Compound, Space group, Functional, Remark, Result
cubic Dy₃Ag₃Bi₄, #220, r2SCAN, 4f moments left out, net spin moment 0.00 μ_B/atom
monoclinic Ba₂Cu₂S₃, #12, DD-r2SCANH with spin-orbit coupling, -, energy by which the lowest direct gap exceeds the band gap with the DD-r2SCANH functional 0.54 eV
monoclinic titanium triselenide, #11, rev-vdW-DF2, -, formation energy -0.86 eV per atom
orthorhombic La₃BiO₇, #63, r2SCAN+rVV10, -, density ρ 7.03 g/cc; energy above the convex hull of competing phases -65 meV/atom; E_coh per atom 6.18 eV per atom
tetragonal Be₁₅PbGe₁₆P₃₂, #81, HSE06, -, density ρ 3.63 g/cc; energy above the convex hull of competing phases 48 meV/atom
(113)-oriented orthorhombic Ba₄Ti₃O₁₀ surface, #64, r2SCAN+rVV10, -, surface energy γ 1.00 J/m²
monoclinic MnSnI₄, #12, r2SCAN+rVV10, -, net spin moment 0.00 μ_B/atom
(33-1)-oriented monoclinic NaCd₁₁(CN₂)₁₂ surface, #12, r2SCAN, -, work function Φ 5.34 eV